First-principles data

| Compound | Symmetry | System | experiment | Method | Remark | Result |
|---|---|---|---|---|---|---|
| Al₅CuW₂ | P4/mmm, no. 123 | - | - | EAM (force field) | - | volume 16.2 Å³/atom |
| L10 NiPt | P4/mmm, no. 123 | - | - | SevenNet-l3i5 (machine-learned potential) | without LO-TO splitting | highest zone-center phonon frequency 251 cm-1 |
| Ag | Im-3m | - | Ag (Fm-3m): band gap = 0 eV (a metal, no gap) | LDA (VWN) | - | theoretical band gap 0.00 eV |
| Cu₂InO₄Sc | C2/m, no. 12 | - | - | PBEsol | - | formation energy -1.79 eV/atom |
| manganese distannide | I4/mcm, no. 140 | - | - | revPBE | - | net magnetic moment 0.76 μB/atom |
| CoHfSi | F4̄3m, no. 216 | - | - | PBEsol | - | elastic constant C12 116.6 GPa; elastic constant C44 38.37 GPa; largest spin moment on one atom 0.422 μB; Poisson's ratio (Hill average) 0.363; longitudinal speed of sound in a polycrystal 4.972 km/s; transverse speed of sound in a polycrystal 2.307 km/s |
| aluminium antimonide | - | in the unit cell of GaSb | unstrained AlSb (F-43m): Young's modulus = 83 GPa (polycrystal, 298 K), C12 = 44.27 GPa (single crystal, 300 K); unstrained AlSb (sphalerite, F-43m): C11 = 89.39 GPa (300 K, ultrasonic wave propagation), C44 = 41.55 GPa (300 K, ultrasonic wave propagation); unstrained AlSb (zincblende, F-43m): shear modulus = 31.1 GPa (isotropic polycrystal average) | rev-vdW-DF2 | - | shear modulus (Hill average) 28.91 GPa; Young's modulus (Hill average) 72.59 GPa; elastic constant C11 76.56 GPa; elastic constant C12 35.93 GPa; elastic constant C44 36.62 GPa |
| Mg2InVO6 | Cc | +3% biaxial strain in the (001) plane | - | r2SCAN | - | lattice constant a 11.38 Å; lattice constant b 8.142 Å; lattice constant c 5.724 Å; density 4.231 g/cm³; mean distance to the nearest neighbour 1.911 Å; shortest distance from O to its first shell of neighbours 1.717 Å |
| NbO₈TiW₂ | Pmmm, no. 47 | uniaxial ε_[010] = +3%, ε⊥ = 0 | - | PBEsol | - | density of states within about 0.4 eV of the Fermi level 0.489 states/eV per atom; energy relative to the unstrained cell 16.99 meV/atom; uniaxial stress, positive in tension 16.30 GPa |
| ordered NiCl₁.₅Br₀.₅ | C2/m, no. 12 | - | - | rev-vdW-DF2 | - | lattice constant a 12.10 Å; lattice constant b 6.994 Å; lattice constant c 6.117 Å; density 4.090 g/cm³; mean distance to the nearest neighbour 2.408 Å; β of the conventional cell 107.7 ° |
| Fe₂Ni₅Pt | P4/mmm, no. 123 | - | - | EAM (force field) | without LO-TO splitting | highest zone-center phonon frequency 301 cm-1 |
| FeNi₆Pt | P4/mmm, no. 123 | - | - | EAM (force field) | - | lowest optical phonon at the zone centre (negative if imaginary) 117.2 cm⁻¹ |
| ordered Ba₀.₅Ca₀.₅FBr | R3m, no. 160 | - | - | SevenNet-l3i5 (machine-learned potential) | - | bulk modulus 30 GPa |
| CrTiNbN3 | P-3m1 | P-3m1 order with 33% unlike pairs | - | PBEsol | - | spin polarisation near the Fermi level 3.19 % |
| ordered GaP₀.₅Sb₀.₅ | R3m, no. 160 | at p = 2 GPa | - | PBEsol | - | volume 23.5 Å³/atom |
| BiO₆Sn₂Ta | Pmm2, no. 25 | in the unit cell of Pb₂BiTaO₆ | - | mBJ | - | theoretical band gap 2.59 eV |
| Zn5Se3Te2 | Imm2 | +1% uniaxial strain along [001] | - | Stillinger-Weber (force field) | - | energy relative to the unstrained cell 0.499 meV/atom; uniaxial stress, positive in tension 0.649 GPa |
| O₆SnSr₂Zr | Amm2, no. 38 | at p = 2 GPa | - | PBEsol | - | lattice constant a 8.122 Å; lattice constant b 5.790 Å; lattice constant c 5.790 Å; density 5.869 g/cm³; mean distance to the nearest neighbour 2.195 Å; mean distance from the Sn site to its 6 nearest neighbours 2.034 Å |
| NiPdSi | F4̄3m, no. 216 | - | - | LDA (VWN) | - | density of states within about 0.2 eV of the Fermi level 0.581 states/eV per atom; mean Fermi velocity 6.949 10⁵ m/s |
| FeIr6Au | P4/mmm | - | - | PBE | - | density of states within about 0.2 eV of the Fermi level 1.297 states/eV per atom; spin polarisation near the Fermi level 29.16 %; largest spin moment on one atom 2.618 μB |
| ordered Hf₀.₅Zr₀.₅O₂ | P4̄m2, no. 115 | (001) in-plane biaxial strain of -2.25%, no out-of-plane cell relaxation | - | GW (G0W0 from PBE) | - | theoretical smallest direct gap 6.087 eV |
| tantalum(IV) selenide | P6₃/mmc, no. 194 | - | - | r²SCAN+rVV10 | doubtful: it includes the strain energy of another functional's geometry | formation energy -0.91 eV/atom |
| Mn3Fe3Sn2N2 | P-4m2 | +1.6% biaxial strain in the (100) plane | - | PBEsol | - | net magnetic moment 1.18 μB/atom |
| lithium metathioborate | R3m, no. 160 | at p = 6 GPa | - | PBE | - | lattice constant a 3.286 Å; lattice constant c 18.16 Å; density 2.402 g/cm³; mean distance to the nearest neighbour 1.944 Å; shortest distance from B to its first shell of neighbours 1.754 Å; longest distance from B to its first shell of neighbours 1.754 Å |